Relaxed structures from a DFT study of one Y atom on free-standing monolayer 1T-HfSe2 with two Se vacancies, one in each face and as close as they can be

They can include metastable forms and reference structures, such as a clean host or a free molecule. Learned potentials proposed many of the starting structures, and made any amorphous part.

A slab (Hf16Se30Y, net moment 1 μB), relaxed in r2SCAN+rVV10:
47
Lattice="15.019 0 0 -7.5095 13.0068 0 0 0 17" pbc="T T F"
Se 0.941 2.695 6.574
Se 12.11 2.704 6.637
Se -0.956 5.957 6.641
Se 2.867 5.979 6.647
Se 8.394 9.139 6.637
Se -2.83 9.203 6.641
Se -4.707 12.478 6.574
Se -0.9 12.504 6.647
Se 4.75 2.745 6.661
Se 10.298 5.948 6.66
Se 0.971 9.234 6.681
Se 8.438 2.717 6.752
Se 6.571 5.953 6.752
Se 4.745 9.308 6.781
Se 2.923 12.465 6.78
Hf -0.968 1.781 8.039
Hf -6.453 11.281 8.04
Hf 2.894 1.673 8.06
Hf 0.949 4.922 8.172
Hf 12.164 4.907 8.22
Hf -0.955 8.122 8.175
Hf 2.8 8.105 8.241
Hf 10.33 8.085 8.221
Hf -2.775 11.371 8.171
Hf 0.908 11.382 8.241
Hf 6.592 1.622 8.311
Hf 10.288 1.649 8.299
Hf 4.698 4.901 8.311
Hf 8.447 4.879 8.339
Hf 6.57 8.088 8.299
Hf 4.561 11.307 8.466
Se 4.58 0.534 9.742
Se 2.751 3.702 9.742
Se -0.877 3.704 9.753
Se 0.918 7.026 9.765
Se -2.794 7.061 9.793
Se -0.967 10.292 9.765
Se -4.741 10.399 9.753
Se 8.436 0.527 9.863
Se 12.267 0.615 9.854
Se 6.561 3.79 9.884
Se 10.362 3.813 9.85
Se 4.673 7.046 9.863
Se 8.481 7.071 9.85
Se 2.77 10.273 9.936
Se 6.664 10.319 9.854
Y 7.345 12.915 10.426

A slab (Hf16Se30Y, net moment 1 μB), relaxed in r2SCAN+rVV10:
47
Lattice="15.019 0 0 -7.5095 13.0068 0 0 0 17" pbc="T T F"
Se 0.931 2.761 6.374
Se -4.713 12.397 6.627
Se 12.202 2.72 6.694
Se 4.778 2.76 6.658
Se 10.318 5.923 6.713
Se -0.94 5.955 6.678
Se 2.884 5.972 6.654
Se -2.821 9.175 6.722
Se -0.924 12.48 6.695
Se 8.48 2.672 6.78
Se 6.636 5.974 6.758
Se 0.958 9.215 6.755
Se 8.452 9.227 6.75
Se 4.718 9.261 6.843
Se 2.895 12.405 6.818
Hf 2.734 1.675 7.941
Hf -0.785 1.812 8.113
Hf 0.981 4.807 8.158
Hf -0.924 8.065 8.238
Hf -2.775 11.393 8.229
Hf 10.375 1.619 8.321
Hf 6.564 1.651 8.323
Hf -2.783 4.837 8.256
Hf 4.712 4.844 8.262
Hf -4.627 8.014 8.274
Hf 2.767 7.995 8.278
Hf -6.377 11.243 8.288
Hf 0.849 11.383 8.311
Hf 8.48 4.848 8.364
Hf 6.575 8.057 8.354
Hf 4.428 11.205 8.549
Se 12.49 0.514 9.675
Se 4.489 0.561 9.739
Se 2.865 3.743 9.821
Se 0.929 6.942 9.825
Se -0.976 10.277 9.833
Se 6.66 10.443 9.768
Se 8.45 0.545 9.869
Se -0.895 3.78 9.877
Se 6.564 3.77 9.891
Se 10.387 3.759 9.892
Se -2.787 7.035 9.852
Se 4.694 7.036 9.872
Se 8.485 7.035 9.892
Se -4.662 10.313 9.869
Se 2.674 10.201 10.001
Y 1.003 1.955 10.626

A slab (Hf16Se30Y, net moment 1 μB), relaxed in r2SCAN+rVV10:
47
Lattice="15.019 0 0 -7.5095 13.0068 0 0 0 17" pbc="T T F"
Se 0.909 2.651 6.536
Se -4.761 12.472 6.536
Se 12.099 2.701 6.626
Se 4.789 2.768 6.571
Se -0.983 5.939 6.588
Se 2.857 5.977 6.612
Se 8.386 9.131 6.627
Se -2.859 9.189 6.588
Se 0.951 9.223 6.635
Se -0.907 12.496 6.612
Se 8.441 2.722 6.687
Se 10.296 5.947 6.653
Se 6.576 5.953 6.687
Se 4.733 9.291 6.72
Se 2.902 12.463 6.719
Hf 2.964 1.714 7.946
Hf -0.99 1.756 8.022
Hf -6.485 11.275 8.023
Hf 0.932 4.924 8.113
Hf -0.964 8.117 8.13
Hf -2.781 11.356 8.113
Hf 4.718 4.925 8.25
Hf 12.151 4.898 8.21
Hf 2.795 8.112 8.185
Hf 10.316 8.078 8.21
Hf 0.911 11.376 8.184
Hf 6.622 1.628 8.25
Hf 10.276 1.645 8.27
Hf 8.443 4.877 8.306
Hf 6.561 8.081 8.27
Hf 4.553 11.302 8.4
Se 4.56 0.541 9.666
Se -0.877 3.699 9.708
Se 2.747 3.682 9.666
Se 0.907 7.014 9.723
Se -0.984 10.289 9.723
Se -4.746 10.401 9.708
Se 8.409 0.511 9.816
Se 12.244 0.597 9.823
Se 6.544 3.781 9.822
Se 10.35 3.801 9.84
Se 4.645 7.03 9.817
Se -2.804 7.055 9.763
Se 8.465 7.067 9.84
Se 6.638 10.309 9.824
Se 2.753 10.264 9.868
Y 7.265 12.87 10.465

A slab (Hf16Se30Y, net moment 1 μB), relaxed in r2SCAN+rVV10:
47
Lattice="15.019 0 0 -7.5095 13.0068 0 0 0 17" pbc="T T F"
Se 11.664 3.104 6.278
Se 4.612 9.195 6.635
Se 2.598 12.514 6.64
Se 10.087 6.042 6.682
Se 8.216 2.842 6.844
Se 6.446 5.956 6.84
Se 0.872 9.145 6.823
Se 8.533 9.178 6.839
Se 4.707 2.68 6.978
Se -0.873 5.706 6.984
Se 2.768 5.835 6.957
Se -2.734 9.296 7.083
Se -1.141 12.453 7.068
Se 0.994 2.332 7.197
Se -4.998 12.202 7.849
Y 7.31 12.69 7.775
Hf -1.429 2.828 7.888
Hf 10.292 1.802 8.062
Hf 4.352 11.325 8.105
Hf 6.472 8.178 8.206
Hf 2.715 8.111 8.336
Hf 0.834 11.354 8.337
Hf 11.921 5.186 8.429
Hf 8.491 5.039 8.453
Hf -4.379 7.846 8.515
Hf -0.968 7.979 8.497
Hf 6.692 1.636 8.612
Hf 3.131 1.707 8.631
Hf 4.786 4.953 8.559
Hf 1.022 4.878 8.686
Hf -2.75 11.214 8.944
Se 12.573 0.753 9.117
Hf 8.919 10.149 9.158
Se 6.454 10.637 9.652
Se 8.644 0.55 9.899
Se 10.247 3.747 9.887
Se 4.74 7.173 9.942
Se 8.381 7.351 9.932
Se 2.838 10.308 9.882
Se -1.042 3.931 10.111
Se 6.604 3.881 10.08
Se 1.073 7.049 10.078
Se -0.679 10.176 10.131
Se 2.867 3.732 10.204
Se 4.821 0.578 10.255
Se -2.581 7.006 10.274
Se -4.13 9.91 10.722

A slab (Hf16Se30Y, net moment 1 μB), relaxed in r2SCAN+rVV10:
47
Lattice="15.019 0 0 -7.5095 13.0068 0 0 0 17" pbc="T T F"
Se -4.652 12.419 6.374
Se 0.869 2.706 6.625
Se 4.782 2.742 6.657
Se 12.215 2.687 6.749
Se -0.975 5.959 6.718
Se 2.836 5.95 6.692
Se 10.288 5.955 6.709
Se -2.822 9.199 6.673
Se 8.456 9.192 6.691
Se -0.896 12.502 6.655
Se 8.491 2.741 6.757
Se 6.556 5.992 6.777
Se 0.95 9.213 6.752
Se 4.682 9.296 6.816
Se 2.87 12.445 6.842
Hf 2.821 1.518 7.94
Hf -6.332 11.406 8.11
Hf 0.97 4.89 8.226
Hf -0.987 8.156 8.233
Hf -2.856 11.434 8.157
Hf 6.55 1.642 8.263
Hf -0.963 1.845 8.286
Hf 4.713 4.847 8.32
Hf 12.138 4.976 8.27
Hf 2.772 8.035 8.307
Hf -4.712 8.16 8.25
Hf 6.59 8.16 8.319
Hf 0.798 11.389 8.277
Hf 10.265 1.648 8.353
Hf 8.439 4.902 8.361
Hf 4.407 11.223 8.55
Se 2.731 3.594 9.738
Se 6.692 10.544 9.674
Se 12.373 0.529 9.769
Se 4.673 0.593 9.821
Se 0.903 7.007 9.83
Se -2.811 7.059 9.847
Se -1.033 10.322 9.823
Se 8.44 0.529 9.871
Se -0.91 3.796 9.866
Se 6.547 3.784 9.889
Se 10.334 3.815 9.89
Se 4.697 7.031 9.866
Se 8.451 7.1 9.888
Se -4.684 10.324 9.873
Se 2.66 10.204 10
Y -5.315 12.879 10.626

A slab (Hf16Se30Y, net moment 1 μB), relaxed in r2SCAN+rVV10:
47
Lattice="15.019 0 0 -7.5095 13.0068 0 0 0 17" pbc="T T F"
Se 11.497 3.097 6.508
Se 10.022 6.047 7.127
Se 2.834 12.36 7.091
Se 4.827 2.736 7.225
Se 8.255 2.757 7.168
Se -2.814 9.043 7.24
Se 0.939 9.04 7.221
Se -4.646 12.301 7.196
Se -0.922 12.411 7.156
Se -0.998 5.65 7.296
Se 2.821 5.832 7.259
Se 6.472 5.97 7.33
Se 4.701 9.177 7.262
Se 8.427 9.185 7.313
Se 0.995 2.383 7.511
Hf -1.445 2.939 7.89
Hf 10.334 1.712 8.404
Hf 3.195 1.424 8.649
Hf -2.661 11.195 8.747
Hf 0.912 11.307 8.663
Hf 11.787 5.051 8.798
Hf -0.976 7.945 8.765
Hf 2.781 7.982 8.804
Hf 4.468 11.206 8.782
Hf 6.701 1.561 8.864
Hf 1.064 4.831 8.904
Hf 4.72 4.8 8.912
Hf 8.365 4.877 8.884
Hf 10.314 7.948 8.884
Hf 6.566 8.082 8.903
Hf -6.212 11.132 8.899
Se 12.796 0.749 9.277
Se 8.642 0.476 10.226
Y 0.316 1.53 10.24
Se 6.605 10.579 10.212
Se 4.785 0.343 10.346
Se 10.226 3.609 10.272
Se -1.086 3.912 10.338
Se -0.849 10.172 10.301
Se 2.705 3.414 10.444
Se 0.959 6.989 10.398
Se 4.674 7.008 10.438
Se 2.787 10.258 10.377
Se 6.527 3.683 10.485
Se 8.368 7.017 10.478
Se -2.797 7.076 10.465
Se -4.545 10.22 10.492
